First-principles data

compound  system  method  remark  initial-state Ge 2p binding-energy shift caused by the defect (one atom 1.8 Å from the defect's centre) [eV]  initial-state Si 2p binding-energy shift caused by the defect (one atom 1.9 Å from the defect's centre) [eV]  initial-state Ge 2p binding-energy shift caused by the defect (one atom 2.0 Å from the defect's centre) [eV]  initial-state Si 2p binding-energy shift caused by the defect (one atom 2.0 Å from the defect's centre) [eV]  initial-state Si 2p binding-energy shift caused by the defect (mean over 2 atoms 3.6 Å from the defect's centre) [eV]  initial-state Ge 2p binding-energy shift caused by the defect (one atom 3.6 Å from the defect's centre) [eV]
pseudomorphic Si0.5Ge0.5/Si(001)  Si vacancy (charge -2; 7.7 Å into the Si0.5Ge0.5 from the interface; nearest its centre are Ge at 1.8 Å, Si at 1.9 Å and Ge at 2.0 Å) in a stack  PBEsol on HSE06 geometries  atoms' shifts narrowly missed their lab check; one small model of the interface; not converged with the cell's size  -0.48  -0.17  -0.67  -0.40  -0.23  -0.44